formula  symmetry  theory  remark  enthalpy of mixing ΔH$_{mix}$ from the P4/mmm end members Ba$_{2}$ScNbO$_{6}$ and Sr$_{2}$ScNbO$_{6}$ [meV atom⁻¹]
BaSrScNbO6  P4/nmm  MACE-MPA-0 (machine-learned potential)  doubtful: the cell and its end members may not have kept one structure  0.953